Simulation summary

Q: What does PET-OMat-S (machine-learned potential) give for Cu4 Ge4 Y3 (Immm, orthorhombic)?
A: The average volume per atom is 17.7 A^3/atom.

Task: estimate the HSEsol result for Ni4 Pd1 Pt2 (R3m, rhombohedral) (in the ferromagnetic phase).
Answer: net magnetization 0.65 Bohr magnetons per atom

Q: What does DFT (PBEsol) give for Pd1 Pt3 Ta6 V6 (R3, rhombohedral)?
A: The average volume per atom is 15.2 A^3/atom.

Task: estimate the r2SCAN meta-GGA result for Ga3AlN4 (P3m1) (+1.6% uniaxial strain along [0001]).
Answer: strain averaged over the two transverse directions -0.289 %